In2Ga4Te5Se, Sb substituting for Te (site 3 of 5) in a sheet, 1 in 15 / r2SCAN meta-GGA (remark: doubtful) / net spin moment of the cell 0.500 μB / largest spin moment on one atom 0.138 μB
V3B4(010) in Immm, 7.5 Å film / DFT (PBEsol) / surface energy 4.5 J/m²
Cu7Co7Ru2 in P3m1, substitutional Fe impurity at the Co site (site 6 of 7), 14.3% Fe / r2SCAN meta-GGA / density of states within about 0.4 eV of the Fermi level 0.642 states/eV per atom / spin polarisation near the Fermi level -37.43 % / net spin moment of the cell 13.47 μB / largest spin moment on one atom 2.932 μB
NiCoSi2(100) in P21, 4.4 Å film / DFT-LDA / density of states within about 0.2 eV of the Fermi level 0.531 states/eV per atom
Zn4RbP3 in R-3m, substitutional Si impurity at the P site (4-fold site), 1 in 12 / DD-r2SCANH (remark: doubtful) / theoretical widest gap near the Fermi level 0.556 eV / net spin moment of the cell 0.000 μB / largest spin moment on one atom 0.000 μB
NiPt5P in P4/mmm / r2SCAN meta-GGA (remark: not the ground state; doubtful) / density of states within about 0.4 eV of the Fermi level 1.079 states/eV per atom
Mn(111) in Pm-3n, 5.4 Å film / DFT (PBEsol) (remark: doubtful) / net moment 0.9 μB per atom
Sr2GeO4 in P21/c, substitutional Pd impurity at the Ge site, 1 in 4 / HSE06 hybrid DFT (remark: doubtful: it includes the strain energy of another functional's geometry) / substitution energy 7.2 eV
Sn7MgO8 in I4mm, substitutional Bi impurity at the Sn site (site 4 of 7), 1 in 14 / PET-OMAD-S+D3(BJ) (machine-learned potential) / substitution energy 1.1 eV
Lu2SiGeO7 in Cm / SevenNet-0 (machine-learned potential) / volume 13 Å³ per atom
Ga3ZnPd2Ir4Fe2Ti4 in Fmm2 / BLYP (remark: doubtful: it includes the strain energy of another functional's geometry) / energy of formation -0.6 eV per atom
Bi2SnAu(100) in Pmmn, 3.9 Å film / DFT (PBEsol) / surface energy 0.5 J/m²
GaIrTiMg(110) in F-43m, 6.6 Å film / HSEsol+SOC / work function 4.1 eV
CuCNS in P63mc, substitutional Na impurity at the Cu site, 1 in 8 / r2SCAN meta-GGA / lattice constant a 3.864 Å / lattice constant c 11.04 Å / mean distance from the doped site to its nearest neighbour 2.178 Å / change in volume per atom 5.230 %
CaLaS2 in P4/mmm / DFT (PBEsol) / density of states within about 0.2 eV of the Fermi level 0.305 states/eV per atom / mean Fermi velocity 7.436 10⁵ m/s / shear modulus (Hill average) 44.17 GPa / Young's modulus (Hill average) 111.1 GPa / elastic constant C11 133.4 GPa / elastic constant C12 75.05 GPa
Mg2InCr3S8 in R-3m, Fe substituting for Mg, 1 in 4 / SCAN+rVV10 (remark: not the ground state) / net spin moment of the cell 22 μB / largest spin moment on one atom 3.436 μB